eta-Mn₃N₂ (I4/mmm), neutral Mn vacancy (V_Mn), 2a site (0, 0, 0), Mn-rich conditions by DFT (r2SCAN) → E_f 1.67 eV
Sr3Al2Ge4 (C2/m), neutral Sr vacancy, site 4i at 0.4 0 0.31, Sr-rich by DFT (r2SCAN) → E_f 2.41 eV
ferroelectric Sn₂P₂S₆, neutral P vacancy (V_P), 2a site (0.33, 0.14, 0.77), P-rich conditions by DFT (r2SCAN) → E_f 2.48 eV
W2FeB2 (P4/mbm), neutral Fe vacancy, Fe-rich by DFT (r2SCAN) → E_f 1.80 eV
chalcopyrite-type SnZnP₂, neutral Sn vacancy (V_Sn), tin-rich environment by DFT (r2SCAN) (remark: ends as P on Sn's site beside a vacancy of P) → E_f 2.11 eV
Sc₃Si (P4₂/n), neutral Si vacancy (V_Si), silicon-rich environment by DFT (r2SCAN) → E_f 3.13 eV
In₂Rh (P4/mmm), neutral In vacancy (V_In), indium-rich environment by DFT (r2SCAN) → E_f 1.11 eV
Sc6P3Se2S (C2/m), neutral P vacancy, site 2a at 0 0 0, P-rich by DFT (r2SCAN) → E_f 4.01 eV
ZnPd₅Se (P4/mmm), neutral Pd vacancy (V_Pd), 4i site at (0, 0.5, 0.27), Pd-rich conditions by DFT (r2SCAN) → E_f 0.85 eV
GaCdAsS (R3m), neutral As vacancy (V_As), arsenic-rich environment by DFT (r2SCAN) → E_f 3.61 eV
HfSc₄N₅ (Immm), neutral Sc vacancy (V_Sc), 4i site at (0, 0, 0.4), Sc-rich conditions by DFT (r2SCAN) → E_f 4.94 eV
C40 MoSi₂, neutral Mo vacancy (V_Mo), molybdenum-rich environment by DFT (r2SCAN) → E_f 3.01 eV
Be₂MgSe₃ (Cc), neutral Se vacancy (V_Se), 4a site (0.35, 0.4, 0.1), Se-rich conditions by DFT (r2SCAN) → E_f 4.34 eV
MgZn3S4 (P-43m), neutral Zn vacancy, Zn-rich by DFT (r2SCAN) → E_f 4.84 eV
Ga₂Hf (I4₁/amd), neutral Ga vacancy (V_Ga), lattice site 8e, (x, y, z) = (0, 0.25, 0.12), at the Ga-rich chemical potential by DFT (r2SCAN) → E_f 1.03 eV
RuO₂ (P4₂/mnm), neutral O vacancy (V_O), oxygen-rich environment by DFT (r2SCAN) → E_f 3.95 eV
AgCuGa2O4 (P-6m2), neutral O vacancy, site 2g at 0 0 0.18, O-rich by DFT (r2SCAN) → E_f 4.25 eV
Zr5Ga4 (P63/mcm), neutral Ga vacancy, site 2b at 0 0 0, Ga-rich by DFT (r2SCAN) → E_f 1.24 eV
Al₂₀Cr₂La (Fd3̄m), neutral Al vacancy (V_Al), Al-rich chemical potential, lattice site 16c, frac. coords. [0, 0, 0] by DFT (r2SCAN) → E_f 0.34 eV
FeB-type MnB (Pnma), neutral B vacancy (V_B), boron-rich environment by DFT (r2SCAN) → E_f 2.29 eV
CuBe (Pm-3m), neutral Cu vacancy, Cu-rich by DFT (r2SCAN) → E_f 1.18 eV
L12 Ni₃Mn, neutral Ni vacancy (V_Ni), nickel-rich environment by DFT (r2SCAN) → E_f 2.09 eV
Al₂CTe (I4̄2d), neutral C vacancy (V_C), carbon-rich environment by DFT (r2SCAN) → E_f 2.34 eV
Bi2Cu2O2SeS (P4mm), neutral S vacancy, S-rich by DFT (r2SCAN) → E_f 2.66 eV